First-principles data

NbPdSi [Pnma], +2% uniaxial strain along [100]; HISS; density of states within about 0.4 eV of the Fermi level 0.389 states/eV per atom; energy relative to the unstrained cell 3.648 meV/atom; uniaxial stress, positive in tension 3.943 GPa